First-principles data

1. Fe2TiSi [Fm-3m], (110) surface plane, nonmagnetic calculation: r²SCAN WF 4.42 eV
2. Er2CO [C2/c], (24-1) surface plane: r²SCAN (remark: on (24−1), next to Er) r2SCAN E_act for H2_ads dissociation 0.20 eV, dissociative adsorption barrier of gas-phase H2 (r2SCAN) 0.027 eV, r2SCAN transition-state energy for H2 dissociation 0.03 eV
3. Pd13Te2 [P-1], face: (1 1 3): r²SCAN surface energy of the most stable (113) termination 0.93 J m⁻², (113) work function for the energetically most favorable termination 4.80 eV
4. KLiF2 [C2/c]: r2SCAN+rVV10 magnetization M 0.00 μ_B/atom
5. Rb2CaF4 [I4/mmm]: r2SCAN+rVV10 mass density 3.54 g/cm³, energy above the lowest-energy combination of other phases 9 meV atom⁻¹, cohesion energy 4.57 eV/atom
6. TbNiGe [Pnma]: r2SCAN, for its lowest face γ_s 1.15 J m⁻², work function 2.96 eV
7. PtGeSb [Pbca]: r²SCAN mass density 10.61 g/cm³, energy above the lowest-energy combination of other phases -32 meV atom⁻¹, cohesion energy 4.50 eV/atom
8. ZrAl3-type Pd3Tl [I4/mmm], (116) surface: r²SCAN WF 4.59 eV
9. Fe2Co2Al7 [I4/mmm]: r2SCAN, from the Fermi surface ⟨ħω_p⟩ 2.12 eV
10. SnB2S4 [Cccm]: r2SCAN+rVV10 V/N 18.4 Å³/atom
11. Ac2O3 [P-3m1]: r²SCAN mass density 9.09 g/cm³, energy above the lowest-energy combination of other phases -464 meV atom⁻¹, cohesion energy 6.71 eV/atom [measured: density = 9.19 g/cm³ (hexagonal, 293 K)]
12. CaV3O5 [Cmcm]: HSE06 computed lowest direct bandgap 0.86 eV
13. La3In5O12 [Ia-3d]: r²SCAN formation energy -2.52 eV/atom
14. BaPdSb2 [Cmcm]: r2SCAN+rVV10 formation energy -0.92 eV/atom
15. PrNiGe2 [Cmcm], (131) surface: r²SCAN DFT-r2SCAN adsorption energy of atomic hydrogen -0.25 eV, DFT-r2SCAN adsorption energy of atomic sulfur -1.77 eV, hydrogen adsorption energy minus sulfur adsorption energy with the r2SCAN meta-GGA functional 1.51 eV
16. Fe6Sn2Si [P-62m]: r²SCAN rigidity modulus 19 GPa, elastic modulus 53 GPa